Calculated properties

| crystal | space group | case | theory | remark | isotropic ¹⁹F hyperfine coupling a [MHz] | axial ¹⁹F hyperfine coupling b (A∥ = a + 2b) [MHz] |
|---|---|---|---|---|---|---|
| bixbyite In2O3 | Ia-3 | F on O's site next to Mg on In's site, charge +1, spin 1/2, on the In site with 6 O at a mean 2.18 Å, about C1 symmetry, nucleus: F with 1 Mg at 2.14 Å and 3 In at 2.23 to 2.42 Å, part of the defect, 3.02 Å from the atom with the most spin | hybrid DFT (HSE06) | in a test radical the isotropic part was over 25% off the all-electron value | -3.84 | 5.31 |